Simulation summary

formula	space group	system	method	result
KNaEuNbO5	P4/nmm	(100) surface plane, thickness t = 11.3 Å	PBEsol	mean distance to the nearest neighbour 2.080 Å; distance between the film's outermost nuclei 12.04 Å; shortest distance between two atoms 1.820 Å
ruthenium triiodide	R-3	2D sheet, 3-layer-thick film	r2SCAN+rVV10	mean distance to the nearest neighbour 2.664 Å; height between the outermost atoms 15.44 Å; mean spacing of the layers 6.196 Å
LiLuTe2	P-3m1	(11-20) surface plane, thickness t = 4.2 Å	HSE06	mean distance to the nearest neighbour 2.900 Å; distance between the film's outermost nuclei 2.765 Å; shortest distance between two atoms 2.899 Å
Sn2GeSe6	C2/m	2D sheet, 2-layer-thick film	r2SCAN+D3(BJ)	mean distance to the nearest neighbour 2.630 Å; height between the outermost atoms 9.438 Å; mean spacing of the layers 6.208 Å
CsCo2S2	I4/mmm	(101) surface plane, thickness t = 7.1 Å	r2SCAN	mean distance to the nearest neighbour 2.493 Å; distance between the film's outermost nuclei 6.337 Å; shortest distance between two atoms 2.203 Å
Hf3AuGa3	C2/m	(001) surface, 12.5 Å film	r2SCAN	mean distance to the nearest neighbour 2.607 Å; distance between the film's outermost nuclei 11.02 Å; shortest distance between two atoms 2.441 Å
Mn3Sb	-	slab cut parallel to the (111) plane, thickness ≈ 9 Å, Fe substituted for the outermost Mn	PBEsol	mean distance to the nearest neighbour 2.514 Å; height between the outermost atoms 6.957 Å; distance from a replaced site to the nearest atom of the rest of the film 2.507 Å
ordered Cs0.6Rb0.4I	C2/m	(100) surface plane, thickness t = 7.6 Å	HSE06	mean distance to the nearest neighbour 3.584 Å; distance between the film's outermost nuclei 6.030 Å; shortest distance between two atoms 3.462 Å
Sc3Sb2Te	C2/m	(010) surface, 12.3 Å film	r2SCAN	mean distance to the nearest neighbour 2.892 Å; distance between the film's outermost nuclei 10.78 Å; shortest distance between two atoms 2.828 Å
Ti3CuAl2	P2/m	(001) surface plane, thickness t = 13.7 Å	r2SCAN	mean distance to the nearest neighbour 2.720 Å; distance between the film's outermost nuclei 11.70 Å; shortest distance between two atoms 2.659 Å
Mg3Ga2Al	-	(010) film, about 7 Å thick ({001} on the underlying tetragonal axes), with In for the outermost Mg	PBEsol	mean distance to the nearest neighbour 2.820 Å; height between the outermost atoms 4.987 Å; distance from a replaced site to the nearest atom of the rest of the film 2.823 Å
BaCu4P2	C2/m	(110) surface plane, thickness t = 7.6 Å	r2SCAN	mean distance to the nearest neighbour 2.373 Å; distance between the film's outermost nuclei 6.635 Å; shortest distance between two atoms 2.188 Å
CdI2-type hafnium(IV) telluride	-	2D sheet, 3-layer-thick film	r2SCAN+D3(BJ)	mean distance to the nearest neighbour 2.879 Å; height between the outermost atoms 17.03 Å; mean spacing of the layers 6.773 Å
PtAgCu2	P4/mmm	(110) surface plane, thickness t = 3.9 Å	r2SCAN	mean distance to the nearest neighbour 2.560 Å; distance between the film's outermost nuclei 2.067 Å; shortest distance between two atoms 2.516 Å
ordered Zr0.8Ti0.2Zn	P4/mmm	(101) surface plane, thickness t = 12.7 Å	r2SCAN	mean distance to the nearest neighbour 2.795 Å; distance between the film's outermost nuclei 12.02 Å; shortest distance between two atoms 2.681 Å
MnFe5Ni4	P4mm	(110) surface, 6.9 Å film	PBEsol	mean distance to the nearest neighbour 2.431 Å; distance between the film's outermost nuclei 6.012 Å; shortest distance between two atoms 2.408 Å
Ti2VSi6	C222	(001) surface plane, thickness t = 19.4 Å	r2SCAN	mean distance to the nearest neighbour 2.519 Å; distance between the film's outermost nuclei 17.36 Å; shortest distance between two atoms 2.497 Å
LaTi2Rh2	I4/mmm	(100) surface plane, thickness t = 6.4 Å	r2SCAN	mean distance to the nearest neighbour 2.578 Å; distance between the film's outermost nuclei 4.161 Å; shortest distance between two atoms 2.366 Å
SrCu2SiS4	I-42m	(100) surface, 9.2 Å film	HSE06	mean distance to the nearest neighbour 2.282 Å; distance between the film's outermost nuclei 9.173 Å; shortest distance between two atoms 2.131 Å
MgCdSTe	R3m	(11-20) surface plane, thickness t = 4.3 Å	HSE06	mean distance to the nearest neighbour 2.497 Å; distance between the film's outermost nuclei 3.083 Å; shortest distance between two atoms 2.366 Å
silver orthotellurate	R-3	(11-20) surface plane, thickness t = 10.3 Å	PBEsol	mean distance to the nearest neighbour 2.038 Å; distance between the film's outermost nuclei 9.018 Å; shortest distance between two atoms 1.921 Å
InAl2AsSb2	Imm2	(010) surface plane, thickness t = 12.9 Å	HSE06	mean distance to the nearest neighbour 2.557 Å; distance between the film's outermost nuclei 11.48 Å; shortest distance between two atoms 2.435 Å
ZrMo2SiC4	P3m1	(11-20) surface plane, thickness t = 3.4 Å	r2SCAN	mean distance to the nearest neighbour 1.905 Å; distance between the film's outermost nuclei 2.041 Å; shortest distance between two atoms 1.804 Å
SrAg2SbAs	P4/nmm	(100) surface, 6.9 Å film	r2SCAN	mean distance to the nearest neighbour 2.817 Å; distance between the film's outermost nuclei 5.105 Å; shortest distance between two atoms 2.575 Å